Relaxed structures from a DFT study of these cases:
- an O vacancy with added 2 H near the interface of amorphous Al2O3 on amorphous SiO2
- an O vacancy near the interface of amorphous Al2O3 on amorphous SiO2

They can include metastable forms and reference structures, such as a clean host or a free molecule. Learned potentials proposed many of the starting structures, and made any amorphous part.

A periodic cell (Al52H2O147Si35, charge +2), relaxed in r2SCAN:
236
Lattice="11 0 0 0 11 0 0 0 24.3453" pbc="T T T"
Al 2.388 8.49 0.035
Al 5.346 1.06 0.062
Al 2.473 2.929 0.058
O 2.898 6.401 0.226
Si 7.141 7.469 0.209
O 1.019 1.984 0.344
O 4.037 2.178 0.421
Si 8.923 5.235 0.415
O 4.196 8.773 0.351
Al 5.997 4.836 0.513
O 2.382 10.373 0.588
Al 0.867 0.256 0.755
Al 10.534 2.876 0.842
O 7.658 4.401 1.11
O 6.054 6.581 1.106
O 9.453 1.605 1.168
Al 9.88 7.788 1.242
O 8.118 8.346 1.229
Al 3.841 10.085 1.587
O 5.133 0.292 1.706
O 2.622 3.684 1.711
O 9.476 6.083 1.738
O 1.888 8.104 1.713
Al 2.386 6.428 1.939
O 5.455 4.037 1.989
Al 4.145 2.925 2.105
Al 8.491 1.262 2.489
O 10.905 3.54 2.466
O 0.616 10.968 2.539
O 10.553 8.511 2.646
O 7.466 10.889 2.737
O 1.148 5.594 2.845
Al 5.425 6.898 2.81
Al 7.43 9.141 2.77
Al 7.078 4.204 2.892
O 5.804 8.571 2.863
Al 1.258 9.278 2.909
Al 10.316 5.169 3.019
Al 1.57 3.806 3.124
Al 5.892 0.907 3.24
O 3.71 6.518 3.211
O 3.071 9.954 3.165
O 7.162 2.333 3.27
O 4.369 2.01 3.603
O 8.726 4.309 3.704
O 6.384 5.705 3.728
Al 0.253 1.08 3.858
O 9.491 1.399 3.994
O 1.521 2.229 4.061
O 8.418 8.503 4.074
O 2.857 4.151 4.333
Al 10.218 7.978 4.378
O 10.236 6.182 4.476
O 0.951 8.686 4.587
Al 3.855 10.353 4.674
O 5.566 10.88 4.656
Al 8.528 2.813 4.828
Al 3.246 5.753 4.82
Al 3.121 2.417 5.015
O 0.096 0.224 5.443
Al 9.147 5.192 5.534
O 2.913 0.567 5.553
Al 6.369 5.774 5.558
O 3.56 8.833 5.567
O 7.357 3.985 5.75
Al 7.857 8.19 5.721
O 9.956 3.512 5.776
O 4.635 5.444 5.86
O 7.974 6.42 5.893
O 6.072 7.676 5.948
Al 9.394 0.368 5.971
Al 1.911 8.32 5.972
O 8.051 1.536 6.073
O 2.093 6.553 6.085
Al 6.407 0.27 6.223
O 9.812 8.183 6.173
O 8.046 10.061 6.276
Al 1.507 0.154 6.527
O 3.265 3.1 6.702
O 5.66 1.692 6.809
Al 4.79 8.508 6.764
Al 6.818 2.908 7.128
O 5.69 9.947 7.144
O 9.76 5.473 7.311
O 1.619 9.529 7.323
Al 10.497 3.886 7.407
Al 4.251 4.484 7.374
Al 9.915 7.202 7.625
O 1.293 1.397 7.726
O 1.176 4.188 7.734
O 9.864 0.129 7.758
O 5.925 4.308 7.83
Al 1.754 5.857 7.793
Al 8.585 9.976 8.024
Al 2.344 2.833 8.303
O 3.415 5.807 8.325
O 0.517 7.033 8.42
O 3.994 8.745 8.383
O 8.793 8.287 8.547
O 9.886 2.73 8.604
Al 10.859 1.256 8.757
Al 5.555 9.702 8.896
O 7.226 2.616 8.987
H 8.293 4.925 9.024
Al 2.441 9.361 8.97
O 3.865 3.546 9.12
O 7.306 10.465 9.097
Al 5.69 3.66 9.532
O 4.977 0.215 9.564
H 8.17 5.184 9.719
O 1.5 2.531 9.941
O 6.148 8.324 9.897
Al 8.73 2.927 10.012
O 2.458 10.808 9.966
Al 7.899 8.52 10.127
Al 6.6 0.875 10.185
Al 3.583 5.202 10.19
O 1.63 5.357 10.181
Al 0.725 6.868 10.242
O 1.925 8.196 10.267
O 10.887 0.45 10.351
O 5.534 5.203 10.384
O 8.436 1.245 10.702
O 5.785 2.441 10.947
Al 1.614 1.068 10.994
O 10.075 3.788 10.968
O 7.876 6.934 10.969
O 8.951 9.658 10.951
O 3.975 6.801 11.077
Al 5.859 6.904 11.105
Al 4.098 10.805 11.067
O 10.379 7.158 11.229
Si 9.512 0.104 11.252
Al 1.207 3.853 11.273
Si 2.956 7.944 11.6
O 7.794 3.681 11.75
O 3.125 4.024 11.662
O 5.916 10.964 11.703
O 3.731 9.287 11.841
O 3.126 0.927 12.064
Si 9.064 6.968 12.132
O 0.834 2.095 12.324
Si 6.407 2.991 12.366
Si 9.315 4.099 12.395
O 0.761 4.84 12.68
O 1.949 7.278 12.664
O 6.094 7.646 12.718
O 9.905 0.422 12.775
O 9.095 5.569 12.937
O 5.37 4.001 13.087
Si 3.72 4.006 13.193
O 8.654 8.069 13.227
Si 6.187 0.229 13.292
O 6.849 1.738 13.299
Si 10.64 1.748 13.405
O 9.632 3.006 13.503
Si 1.587 5.919 13.544
Si 3.343 1.062 13.708
Si 7.113 8.348 13.751
O 7.021 9.998 13.861
O 4.762 0.379 14.036
O 3.319 2.649 13.996
O 3.042 5.263 13.967
O 2.231 0.225 14.495
O 0.646 6.419 14.735
O 0.036 1.459 14.917
O 6.964 7.798 15.25
Si 1.137 0.54 15.659
Si 10.976 6.505 16.198
O 0.478 10.209 16.222
O 9.794 5.418 16.432
O 10.322 7.963 16.468
O 1.836 1.357 16.827
Si 6.849 7.878 16.857
O 1.163 6.255 17.246
O 5.384 7.327 17.257
Si 10.711 9.287 17.306
O 7.097 9.448 17.312
O 7.798 6.75 17.524
O 8.145 1.222 17.604
O 1.672 3.736 17.747
Si 8.829 5.534 17.747
O 3.149 8.297 17.937
O 8.17 4.039 17.963
O 9.47 10.039 17.984
Si 7.976 10.622 18.071
Si 1.854 2.208 18.181
Si 1.869 5.245 18.27
O 3.432 5.677 18.279
Si 4.202 7.115 18.299
Si 7.995 2.546 18.598
O 0.653 8.915 18.552
O 3.287 1.999 18.908
O 9.74 6.07 18.987
Si 2.174 8.98 19.023
O 0.735 1.644 19.243
O 6.512 2.3 19.244
O 2.622 10.499 19.239
O 7.315 10.791 19.561
O 1.132 5.308 19.721
Si 3.332 0.754 19.945
O 9.046 2.452 19.862
O 4.711 7.281 19.85
Si 6.341 0.959 20.16
O 4.843 0.389 20.252
Si 10.674 5.767 20.276
O 2.325 8.138 20.394
Si 0.792 1.333 20.853
O 9.776 4.707 21.095
Si 3.666 7.543 21.061
O 2.381 1.157 21.229
Si 9.604 3.139 21.229
O 10.971 0.054 21.399
O 10.958 6.878 21.388
O 0.08 2.57 21.606
O 6.647 1.367 21.673
O 3.35 6.237 21.935
O 4.295 8.652 22.057
O 9.83 8.944 22.27
O 8.599 2.868 22.474
Si 10.979 7.854 22.649
Si 10.068 10.488 22.634
O 8.662 0.251 22.813
Si 7.727 1.557 22.837
O 1.467 8.407 22.958
O 2.41 4.149 23.241
Si 3.392 5.412 23.306
Si 5.059 9.197 23.326
O 5.127 10.766 23.336
O 6.486 8.438 23.493
O 4.913 4.904 23.579
O 8.022 6.281 23.862
O 10.519 7.259 24.102
O 10.763 10.466 24.091
O 6.885 1.8 24.208
O 10.056 4.266 24.265

A periodic cell (Al52H2O147Si35, charge +2), relaxed in r2SCAN:
236
Lattice="11 0 0 0 11 0 0 0 24.3453" pbc="T T T"
Al 2.551 2.818 0.006
Al 5.444 1.041 0.086
O 0.965 2.046 0.158
Si 7.048 7.555 0.234
O 3.863 8.954 0.233
O 4.215 2.245 0.413
Si 8.791 5.282 0.379
O 3.14 6.074 0.367
Al 5.883 4.927 0.584
Al 10.554 2.963 0.726
O 2.269 10.773 0.746
Al 0.553 0.482 0.939
O 7.555 4.454 1.114
O 9.77 1.442 1.192
O 5.999 6.655 1.155
Al 9.855 7.837 1.166
O 8.094 8.411 1.209
O 1.769 8.228 1.543
Al 3.747 10.202 1.562
O 5.158 0.255 1.712
O 2.563 3.423 1.707
O 9.434 6.134 1.657
Al 2.435 6.594 1.836
Al 4.164 2.924 2.122
O 5.352 4.179 2.09
O 10.912 3.664 2.317
Al 8.515 1.319 2.41
O 10.497 8.564 2.596
O 1.231 5.656 2.744
O 0.531 10.994 2.695
Al 10.424 5.296 2.847
Al 7.452 9.167 2.801
O 7.537 10.91 2.76
Al 7.031 4.202 2.922
Al 5.44 6.937 2.882
O 5.833 8.601 2.928
Al 1.223 9.316 2.886
O 7.088 2.334 3.053
Al 1.557 3.813 3.063
O 3.043 9.899 3.146
Al 5.91 0.886 3.241
O 3.697 6.639 3.206
O 4.346 1.978 3.609
O 8.748 4.327 3.616
O 6.444 5.762 3.805
O 9.499 1.648 3.866
Al 0.149 1.084 4.016
O 1.383 2.298 4.136
O 8.386 8.457 4.108
O 2.864 4.149 4.253
O 10.232 6.285 4.312
Al 10.181 8.07 4.33
O 0.919 8.737 4.563
Al 3.229 5.767 4.727
Al 3.821 10.296 4.657
O 5.512 10.861 4.663
Al 8.751 2.865 4.929
Al 3.05 2.399 4.95
Al 9.037 5.286 5.13
O 2.814 0.517 5.481
O 10.914 0.267 5.616
O 7.382 3.977 5.635
O 3.548 8.774 5.568
Al 6.382 5.751 5.665
O 9.997 3.92 5.813
O 4.594 5.465 5.802
Al 7.882 8.261 5.81
Al 1.873 8.315 5.942
O 8.089 6.408 6.022
O 2.054 6.541 5.994
O 6.119 7.595 6.116
O 9.844 8.209 6.157
O 7.93 10.125 6.171
Al 6.345 0.048 6.262
O 8.499 1.789 6.342
Al 1.453 0.132 6.524
Al 9.299 0.222 6.452
O 3.241 3.036 6.645
Al 4.712 8.378 6.823
O 5.963 1.576 6.88
Al 7.026 2.897 7.1
O 5.562 9.838 7.189
Al 4.215 4.433 7.274
O 1.58 9.517 7.307
Al 10.447 3.933 7.502
O 5.879 4.238 7.641
Al 9.939 7.238 7.593
O 1.155 4.205 7.689
Al 1.788 5.853 7.679
O 1.322 1.349 7.757
O 9.607 5.468 7.995
H 8.603 5.437 8.123
O 9.853 10.917 8.141
Al 2.338 2.82 8.28
O 3.416 5.773 8.255
O 0.568 7.034 8.285
H 7.354 5.873 8.371
O 3.885 8.664 8.419
O 9.986 2.68 8.643
O 8.739 8.144 8.557
Al 10.938 1.227 8.845
O 7.46 3.095 8.929
Al 5.536 9.606 8.935
Al 2.372 9.351 8.978
O 3.874 3.524 9.052
Al 8.773 9.848 9.119
O 7.169 10.492 9.167
Al 7.476 7.125 9.306
Al 5.765 3.713 9.412
O 4.875 0.079 9.637
O 6.05 8.043 9.708
O 1.528 2.546 9.943
Al 8.802 2.917 10.04
O 2.366 10.774 10.03
Al 3.543 5.147 10.129
O 1.594 5.338 10.144
Al 0.655 6.819 10.137
Al 6.488 0.705 10.319
O 5.449 5.195 10.322
O 1.82 8.169 10.261
O 10.938 0.636 10.507
O 8.406 1.261 10.718
O 5.886 2.407 10.816
O 9.217 9.782 10.798
O 10.086 3.81 10.991
O 7.683 6.606 10.96
O 10.206 7.095 10.975
Al 1.638 1.128 11.059
O 3.857 6.739 11.1
Al 3.988 10.719 11.113
Al 5.705 6.855 11.181
Si 9.566 0.227 11.339
Al 1.179 3.867 11.26
O 3.089 3.989 11.621
Si 2.833 7.897 11.595
O 7.816 3.7 11.794
O 5.796 10.907 11.8
O 3.64 9.212 11.874
Si 8.946 6.959 11.969
O 3.138 0.925 12.105
Si 6.425 2.969 12.292
O 0.865 2.16 12.396
Si 9.325 4.164 12.423
O 0.735 4.848 12.665
O 1.825 7.287 12.681
O 5.977 7.661 12.719
O 9.875 0.528 12.877
O 9.132 5.655 12.919
O 5.348 3.963 12.978
O 8.542 8.136 12.983
Si 3.703 3.998 13.14
O 6.82 1.717 13.253
Si 6.135 0.223 13.364
Si 10.665 1.846 13.482
Si 1.565 5.905 13.542
O 9.66 3.104 13.562
Si 7.068 8.342 13.691
Si 3.331 1.087 13.75
O 3.053 5.279 13.895
O 6.968 9.983 13.915
O 3.31 2.677 14.005
O 4.741 0.418 14.146
O 2.196 0.24 14.485
O 0.67 6.343 14.78
O 0.066 1.547 14.993
O 7.028 7.699 15.167
Si 1.119 0.522 15.67
O 0.416 10.167 16.113
Si 10.997 6.419 16.233
O 9.824 5.315 16.441
O 10.351 7.88 16.494
Si 6.883 7.783 16.779
O 1.855 1.215 16.893
O 5.412 7.273 17.215
O 7.152 9.357 17.196
O 1.183 6.173 17.281
Si 10.745 9.244 17.261
O 7.807 6.643 17.464
O 8.117 1.143 17.579
O 1.823 3.649 17.735
Si 8.836 5.435 17.737
O 3.228 8.311 17.933
O 9.504 9.987 17.945
O 8.177 3.942 17.985
Si 7.995 10.522 17.995
Si 1.969 2.126 18.205
Si 1.927 5.166 18.277
O 3.468 5.661 18.285
Si 4.25 7.095 18.296
O 0.735 8.959 18.488
Si 8.049 2.439 18.617
O 3.42 1.877 18.88
O 9.747 6 18.965
Si 2.231 8.94 19.035
O 0.872 1.622 19.314
O 6.647 2.175 19.419
O 2.689 10.423 19.422
O 7.337 10.603 19.48
O 1.14 5.168 19.705
O 9.191 2.323 19.794
O 4.753 7.245 19.848
Si 3.449 0.711 20.008
Si 6.473 0.763 20.218
Si 10.686 5.659 20.24
O 4.942 0.326 20.343
O 2.325 7.979 20.332
Si 0.953 1.34 20.922
O 9.773 4.606 21.045
Si 3.692 7.503 21.06
Si 9.642 3.037 21.188
O 2.547 1.246 21.281
O 10.962 6.772 21.35
O 0.277 10.988 21.512
O 0.108 2.506 21.644
O 6.934 0.874 21.742
O 4.287 8.724 21.941
O 3.422 6.236 21.997
O 9.933 8.924 22.209
O 8.575 2.761 22.377
Si 0.025 7.762 22.587
Si 10.337 10.392 22.68
Si 7.912 1.384 22.885
O 1.511 8.341 22.871
O 9.073 0.287 23.051
O 2.563 4.03 23.168
Si 3.52 5.313 23.313
Si 4.872 9.279 23.299
O 4.982 10.856 23.311
O 5.08 4.844 23.465
O 6.302 8.546 23.608
O 7.931 6.382 23.856
O 10.519 7.248 24.048
O 9.86 4.265 24.179
O 0.089 10.185 24.163
O 7.086 1.576 24.272
Al 1.94 9.144 24.315

A periodic cell (Al52H2O147Si35, charge +4), relaxed in r2SCAN:
236
Lattice="11 0 0 0 11 0 0 0 24.3453" pbc="T T T"
Al 2.433 2.84 0.054
O 3.926 9.008 0.137
O 0.88 2.01 0.228
Si 7.011 7.495 0.207
O 3.14 6.123 0.345
O 4.067 2.174 0.416
Si 8.829 5.325 0.507
O 2.048 10.579 0.557
Al 5.992 4.896 0.655
Al 10.487 2.959 0.833
Al 0.367 0.373 0.855
Al 9.882 8.134 0.915
O 8.048 8.424 1.112
O 9.695 1.446 1.246
O 5.982 6.652 1.204
O 7.643 4.529 1.385
Al 3.627 10.313 1.395
O 1.837 8.141 1.509
O 5.11 0.239 1.592
O 9.53 6.282 1.638
O 2.493 3.451 1.779
Al 2.518 6.545 1.863
Al 4.12 2.922 2.091
O 5.336 4.152 2.12
O 10.807 3.741 2.447
Al 8.502 1.27 2.5
O 10.519 8.567 2.477
O 0.511 10.961 2.606
Al 10.612 5.488 2.744
Al 7.451 9.106 2.723
O 7.513 10.838 2.683
Al 1.224 9.297 2.764
O 7.027 2.246 2.866
O 1.357 5.648 2.855
Al 5.445 6.891 2.931
O 3.014 10.007 3.027
Al 5.927 0.851 3.067
Al 6.967 4.081 3.105
O 5.865 8.541 3.062
Al 1.492 3.737 3.2
O 3.707 6.621 3.236
O 4.339 1.972 3.576
Al 0.189 0.967 3.993
O 9.464 1.38 4.006
O 6.317 5.704 3.956
O 8.433 8.379 3.991
O 1.479 2.137 4.111
Al 10.202 7.981 4.157
O 10.11 6.194 4.253
O 8.195 3.957 4.41
O 2.811 4.116 4.432
O 0.978 8.543 4.385
Al 3.874 10.384 4.49
O 5.565 10.899 4.544
Al 3.118 5.801 4.732
Al 3.123 2.38 4.95
Al 8.987 2.481 5.358
O 10.464 3.57 5.449
Al 9.247 5.096 5.402
O 0.265 10.848 5.417
O 3.049 0.582 5.549
O 3.601 8.889 5.465
Al 7.883 8.204 5.655
Al 6.255 5.939 5.762
Al 1.941 8.311 5.791
O 4.406 5.84 5.928
O 1.909 6.571 5.939
Al 6.618 0.134 5.95
O 7.093 1.813 6.037
O 8.085 6.393 6.046
O 7.989 10.028 6.012
O 9.864 8.409 6.089
O 6.178 7.782 6.197
Al 9.698 10.453 6.295
Al 1.659 0.066 6.461
O 9.59 1.245 6.69
Al 4.814 8.723 6.703
O 3.454 3.05 6.866
O 8.634 3.833 6.926
O 10.395 5.628 6.923
O 6.04 4.506 6.996
O 5.621 10.271 7.106
Al 7.098 3.14 7.165
Al 10.417 3.799 7.222
Al 4.25 4.671 7.338
O 1.755 9.436 7.25
Al 9.874 7.209 7.412
Al 1.345 5.805 7.477
O 1.282 1.24 7.692
O 1.111 4.062 7.678
Al 2.169 2.749 8.101
O 10.045 10.303 8.091
Al 10.565 1.057 8.235
O 3.013 5.741 8.264
O 4.15 8.847 8.384
O 0.376 7.126 8.479
O 8.622 7.882 8.567
O 10.152 2.721 8.73
Al 5.688 9.889 8.836
Al 2.53 9.329 8.876
O 7.182 2.694 8.951
Al 8.803 9.617 9.093
O 4.563 4.21 9.228
O 7.34 10.55 9.221
Al 7.435 7.092 9.623
O 5.091 0.33 9.711
O 7.055 5.322 9.718
Al 8.821 2.816 9.795
Al 6.081 3.789 9.846
O 2.077 2.681 9.891
O 6.167 8.286 9.855
Al 3.366 5.274 10.023
O 2.577 10.723 9.956
O 0.029 0.695 10.138
Al 0.708 6.909 10.174
O 2.025 8.141 10.216
H 7.869 5.077 10.262
Al 6.703 0.836 10.442
O 1.545 5.389 10.351
Al 1.718 1.149 10.748
O 8.539 1.286 10.724
O 9.421 9.761 10.751
O 9.099 4.172 10.851
O 4.14 6.703 11.014
Si 9.81 0.276 11.148
H 10.28 8.611 11.091
Al 4.114 10.805 11.088
O 6.201 2.693 11.248
O 8.061 7.066 11.199
Al 1.545 3.855 11.393
O 10.546 7.647 11.363
Si 2.987 7.799 11.511
Al 5.519 7.945 11.471
O 4.039 9.058 11.637
O 3.314 4.139 11.728
O 5.946 0.006 11.914
O 3.078 0.81 12.084
O 0.905 2.256 12.067
Si 9.175 7.219 12.322
Si 9.056 4.349 12.499
O 10.181 0.503 12.678
O 2.08 7.258 12.68
O 0.93 4.793 12.754
Si 6.446 3.12 12.868
O 7.494 4.316 12.859
O 9.557 5.803 12.938
O 6.194 7.988 13.003
O 9.713 3.091 13.206
Si 10.794 1.92 13.268
Si 3.608 3.989 13.363
O 8.782 8.331 13.389
Si 6.184 0.32 13.533
O 5.184 3.811 13.531
O 6.937 1.76 13.572
Si 1.627 5.933 13.641
Si 3.218 1.025 13.74
O 2.977 2.608 13.952
O 4.694 0.497 14.125
O 3.046 5.287 14.139
Si 7.28 8.563 14.054
O 7.066 10.178 14.198
O 2.131 0.102 14.462
O 0.662 6.539 14.736
O 0.195 1.692 14.783
O 7.191 7.827 15.445
Si 1.029 0.546 15.606
O 0.1 10.345 16.083
Si 0.014 6.464 16.234
O 9.767 5.43 16.322
O 10.437 7.928 16.573
O 1.824 1.175 16.822
Si 6.91 7.78 17.053
O 1.195 5.994 17.197
O 5.45 7.132 17.262
Si 10.722 9.331 17.313
O 7.076 9.339 17.554
O 8.226 1.081 17.65
Si 8.888 5.401 17.709
O 7.865 6.646 17.68
O 8.262 3.894 17.836
O 3.147 7.987 17.822
O 1.558 3.489 17.853
Si 1.817 1.953 18.237
O 3.485 5.396 18.185
O 9.478 9.872 18.159
Si 8.014 10.526 18.234
Si 1.905 5.015 18.265
Si 4.226 6.852 18.261
O 0.87 9.152 18.403
Si 8.095 2.456 18.581
O 3.262 1.833 18.945
O 9.88 5.802 18.915
Si 2.347 8.856 18.915
O 3.105 10.246 19.126
O 6.603 2.28 19.212
O 0.765 1.19 19.252
O 1.259 5.199 19.743
O 7.408 10.804 19.722
O 9.154 2.419 19.842
O 4.692 7.068 19.814
Si 3.455 0.571 19.95
Si 6.441 1.024 20.232
Si 10.772 5.616 20.245
O 2.344 8.005 20.293
O 4.961 0.475 20.401
Si 0.865 1.11 20.901
Si 3.687 7.47 21.029
O 2.425 0.768 21.217
Si 9.816 3.026 21.206
O 9.901 4.614 21.164
O 10.968 6.875 21.194
O 0.361 2.559 21.38
O 6.798 1.572 21.689
O 10.944 0.106 21.788
O 4.295 8.739 21.851
O 3.447 6.26 22.052
O 9.741 8.868 22.13
O 9.019 2.554 22.54
Si 10.929 7.796 22.476
O 1.372 8.469 22.788
Si 9.915 10.32 22.757
Si 7.84 1.514 22.887
O 8.503 0.041 22.971
O 2.557 4.041 23.213
Si 4.956 9.284 23.185
O 5.178 10.848 23.22
Si 3.558 5.295 23.342
O 6.289 8.407 23.494
O 5.1 4.802 23.57
O 7.854 6.253 23.909
O 10.463 7.211 23.919
O 6.995 1.832 24.239
Al 2.12 8.879 24.236
Al 5.422 1.113 24.336
O 9.862 4.284 24.289
O 10.476 10.049 24.337

A periodic cell (Al52H2O147Si35, charge +4), relaxed in r2SCAN:
236
Lattice="11 0 0 0 11 0 0 0 24.3453" pbc="T T T"
Al 5.452 1.002 0.083
Al 2.592 2.877 0.093
O 2.939 6.336 0.169
Si 7.186 7.427 0.196
O 4.216 8.716 0.338
O 1.125 1.952 0.364
Si 8.994 5.19 0.391
O 4.176 2.16 0.493
Al 6.085 4.827 0.531
O 2.353 10.285 0.584
Al 0.859 0.225 0.719
Al 10.631 2.849 0.835
O 7.734 4.358 1.103
Al 9.922 7.806 1.116
O 9.6 1.556 1.233
O 6.157 6.548 1.171
O 8.156 8.332 1.188
Al 3.838 10.054 1.52
O 5.197 0.165 1.699
O 9.63 6.089 1.652
O 1.89 7.966 1.661
O 2.719 3.666 1.765
Al 2.499 6.33 1.893
Al 4.271 2.937 2.148
O 5.513 4.137 2.061
O 0.058 3.617 2.405
Al 8.55 1.275 2.524
O 10.551 8.532 2.541
O 0.663 10.898 2.505
Al 7.503 9.065 2.763
Al 1.296 9.206 2.788
O 7.594 10.812 2.81
Al 7.186 4.05 2.9
Al 5.54 6.75 2.888
Al 10.425 5.191 2.962
O 5.928 8.415 3.045
O 7.103 2.237 3.052
O 1.393 5.574 3.107
O 3.09 9.862 3.115
Al 5.965 0.81 3.194
Al 1.649 3.693 3.18
O 3.802 6.426 3.151
O 8.823 4.372 3.546
O 4.411 1.952 3.618
Al 0.293 0.879 3.884
O 9.63 1.487 3.977
O 6.438 5.566 4
O 8.455 8.262 4.023
O 1.514 2.109 4.149
Al 10.25 7.941 4.234
O 2.926 4.022 4.444
O 10.243 6.189 4.436
O 0.98 8.562 4.447
Al 2.965 5.752 4.641
Al 3.878 10.231 4.612
O 5.549 10.764 4.586
Al 3.177 2.309 5.005
Al 9.023 5.042 5.171
Al 9.308 2.41 5.427
O 0.2 10.848 5.392
O 3.559 8.72 5.539
O 3.03 0.498 5.586
Al 6.042 5.775 5.732
Al 7.869 8.137 5.672
O 7.979 3.534 5.778
O 10.318 3.855 5.87
O 4.25 5.828 5.917
Al 1.868 8.285 5.875
O 1.815 6.53 5.973
O 7.939 9.957 6.012
Al 6.458 10.923 6.103
O 8.329 6.357 6.208
O 6.195 7.531 6.167
O 9.838 8.377 6.178
Al 9.656 10.355 6.317
Al 1.581 0.071 6.464
O 6.316 1.5 6.644
O 9.467 1.189 6.682
Al 4.731 8.337 6.781
O 3.291 3.043 6.88
Al 6.936 2.994 7.041
O 5.916 4.434 6.956
O 5.584 9.836 7.11
O 1.653 9.455 7.274
Al 4.179 4.599 7.37
Al 9.584 7.046 7.455
O 1.133 1.285 7.645
Al 10.364 3.957 7.613
Al 1.586 5.892 7.596
O 1.059 4.233 7.785
Al 2.038 2.757 8.125
O 9.963 10.302 8.119
O 9.376 5.308 8.25
Al 10.45 1.034 8.286
O 3.151 5.831 8.326
O 0.261 6.936 8.28
H 8.41 5.159 8.396
O 3.978 8.675 8.416
O 8.501 7.914 8.642
O 9.967 2.675 8.705
O 7.423 3.015 8.814
Al 5.561 9.765 8.847
Al 2.426 9.325 8.899
Al 8.677 9.639 9.095
O 7.221 10.574 9.135
O 4.432 4.057 9.184
O 6.815 5.491 9.32
O 4.938 0.218 9.634
Al 6.106 3.939 9.575
Al 7.257 7.081 9.632
O 1.827 2.657 9.886
O 6.051 8.348 9.898
Al 8.826 2.969 10.034
O 2.434 10.708 9.99
Al 3.33 5.189 10.086
Al 0.518 6.853 10.07
O 10.915 0.713 10.183
O 1.836 8.098 10.161
Al 6.56 0.81 10.317
O 1.47 5.417 10.268
O 8.431 1.3 10.697
Al 1.623 1.141 10.827
O 9.286 9.765 10.761
O 6.005 2.57 10.863
O 10.129 3.929 10.938
O 4.055 6.659 11.044
H 10.01 8.505 11.017
Al 4.026 10.757 11.067
Si 9.674 0.285 11.17
O 10.189 7.485 11.173
Al 1.186 3.861 11.284
O 7.58 7.009 11.336
Si 2.868 7.76 11.438
Al 5.497 7.911 11.539
O 3.092 4.108 11.601
O 3.914 9.014 11.585
O 5.889 0.003 11.827
O 7.886 3.853 11.772
O 3.078 0.833 12.073
O 0.879 2.201 12.212
Si 6.498 3.139 12.345
Si 8.87 7.138 12.276
Si 9.454 4.262 12.411
O 1.909 7.256 12.598
O 10.033 0.51 12.707
O 0.692 4.843 12.716
O 5.376 4.175 12.887
O 9.231 5.745 12.958
Si 3.733 4.081 13.111
O 6.024 8.232 13.113
O 6.821 1.916 13.326
O 8.684 8.33 13.303
Si 6.207 0.4 13.406
Si 10.728 1.854 13.369
O 9.682 3.083 13.449
Si 1.545 5.928 13.572
Si 3.337 1.091 13.709
O 3.39 2.696 13.871
O 3.027 5.299 13.916
Si 7.248 8.73 14.038
O 4.76 0.441 14.096
O 7.217 10.369 14.082
O 2.229 0.269 14.499
O 0.64 6.487 14.742
O 0.133 1.599 14.872
O 7.231 8.036 15.451
Si 1.136 0.6 15.675
Si 10.974 6.553 16.236
O 0.369 10.306 16.169
O 9.764 5.487 16.413
O 10.346 8.02 16.487
O 1.873 1.347 16.851
Si 6.926 7.957 17.048
O 1.179 6.257 17.238
O 5.443 7.352 17.221
Si 10.728 9.353 17.323
O 7.084 9.503 17.567
O 8.174 1.252 17.691
O 1.763 3.744 17.677
O 7.842 6.792 17.675
Si 8.858 5.543 17.785
O 3.223 8.338 17.906
O 8.19 4.058 17.97
O 9.501 10.063 18.062
Si 1.921 2.236 18.192
Si 1.93 5.245 18.239
O 3.482 5.704 18.206
Si 8.028 10.681 18.236
Si 4.254 7.136 18.268
O 0.743 8.988 18.498
Si 8.026 2.591 18.667
O 3.354 2.01 18.903
O 9.843 6.011 18.978
Si 2.253 9.006 19.009
O 0.794 1.721 19.261
O 6.551 2.363 19.328
O 2.694 10.515 19.276
O 1.222 5.253 19.702
O 7.432 10.898 19.741
O 4.772 7.268 19.816
O 9.097 2.52 19.907
Si 3.397 0.782 19.966
O 4.905 0.414 20.284
Si 6.382 1.037 20.265
Si 10.774 5.739 20.27
O 2.387 8.101 20.342
Si 0.856 1.371 20.864
Si 3.72 7.508 21.028
O 2.444 1.207 21.238
O 9.881 4.735 21.159
O 0.053 0.06 21.349
Si 9.66 3.171 21.289
O 0.068 6.918 21.29
O 0.119 2.563 21.666
O 6.606 1.474 21.788
O 3.423 6.184 21.893
O 4.327 8.618 22.036
O 9.884 8.957 22.165
O 8.633 2.906 22.52
Si 0.041 7.881 22.555
Si 10.111 10.496 22.553
O 8.713 0.279 22.701
Si 7.785 1.577 22.871
O 1.53 8.409 22.897
O 2.548 4.06 23.238
Si 3.489 5.353 23.261
Si 5.085 9.15 23.312
O 5.152 10.722 23.355
O 6.499 8.369 23.481
O 5.018 4.906 23.584
O 8.067 6.236 23.858
O 10.557 7.27 23.987
O 10.766 10.453 24.032
O 10.132 4.222 24.249
O 7.013 1.708 24.297
Al 2.42 8.383 24.337
